Simulation summary

## Sc2Ru3Ni3C2 (space group P-4m2, #115), (001)-plane biaxial strain: -2%
PBE results
mean density of states in a window of roughly ±0.2 eV centred on E_F: 0.630 states/eV per atom
ΔE vs. the undeformed cell: 12.56 meV per atom
average in-plane stress (tensile positive): -8.195 GPa